{"compound": "orthorhombic RuCrY", "space_group": "Imma", "system": "(001) surface plane", "method": "r2SCAN", "E_surf [J/m2]": 1.6}
{"compound": "CaSbAs2", "space_group": "P-1", "system": "(101) surface", "method": "r2SCAN+rVV10", "E_surf [J/m2]": 0.6}